| crystal | space group | system | method | remark | net unpaired spin inside the atomic Voronoi polyhedron [electrons] |
|---|---|---|---|---|---|
| monoclinic HfO2 | P21/c | W on Hf's site next to a vacancy of O, charge -1, spin 3/2, on the O site with 3 Hf at a mean 2.08 Å, about C1 symmetry, nucleus: W with 5 O at 2.02 to 2.68 Å, part of the defect and with the most spin | r2SCAN on HSE06 geometries | - | 2.104 |
| 4H-carborundum | - | S–S defect pair (S_C–S_C), 4H polytype, charge +1, spin 1/2, on the hexagonal site of C and the quasi-cubic site of C, about Cs symmetry, nucleus: Si with 4 C at 1.88 to 1.89 Å, 2.71 Å from the atom with the most spin | r2SCAN on HSE06 geometries | - | 0.054 |
| diamond cubic elemental silicon | - | Au–Ge defect pair (Au_Si–Ge_Si), charge +1, spin 1, about Cs symmetry, nucleus: Si with 4 Si at 2.35 to 2.36 Å, 5.95 Å from the atom with the most spin, mean of 2 alike | DD-PBE0 on HSE06 geometries | the ground state is unsure | 0.034 |